- Ti3SnN (Cmcm), Fe substituting for Ti (15-fold site), 1 in 18: DFT (PBEsol) near-Fermi-level density of states (DOS, window half-width ≈ 0.4 eV) 0.649 states/eV per atom, degree of spin polarisation around EF -4.35 %, total spin moment ms of the cell 2.122 μ_B, highest spin moment of any atom 1.806 μ_B